the RPA on formation and cohesion (on r2SCAN's orbitals) predicts that KLiY2Ge2S6 in P-1 has a formation energy by the RPA of -1.46 eV per atom.
hybrid DFT (HSE06) gives Bi2MgO4 in P4/ncc (non-spin-polarized) a theoretical least direct gap of 3.67 eV and a density of 7.59 g/cm³.
r2SCAN+rVV10 gives GdCu8Cd3InGe3Te4Se12 in Pm (remark: the magnetic order is undecided) a largest atomic moment of 6.99 μB, a magnetisation of 0.10 T and a lead of parallel spins over the best other order of 0.0 meV per magnetic atom.
DFT (PBEsol) gives langasite-type strontium gallium germanate a bulk modulus of 111 GPa.
DFT (r2SCAN) gives V6MoTc2 in I4/mmm a shear modulus of 84 GPa and a Young's modulus of 224 GPa.
DFT (r2SCAN) predicts that LuCuThS4(001) in P4122 has a surface energy of 0.57 J/m².
DFT (r2SCAN) predicts that Zn4PS2I in I-42m has a density of 4.52 g/cm³, an energy above competing phases of 49 meV/atom and a cohesive energy of 2.71 eV/atom.
DD-r2SCANH with spin-orbit coupling gives pyrochlore tungsten(VI) oxide a theoretical band gap of 4.32 eV. In experiments on WO3 (phase not stated), the band gap is 2.8 eV (indirect, approximate).